First-principles data

At the DD-PBE0 on HSE06 geometries level, Mg on In's site next to Sn on In's site in bixbyite In2O3 (space group Ia-3) (charge +1, spin 1/2, on the In site with 6 O at a mean 2.18 Å and the In site with 6 O at a mean 2.19 Å, about C1 symmetry, nucleus: In with 6 O at 2.11 to 2.29 Å, 2.29 Å from the atom with the most spin) shows a ¹¹⁵In nuclear quadrupole coupling constant of 183 MHz and a ∫(ρ↑ − ρ↓) dV over the atom's Voronoi cell of -0.005 electrons.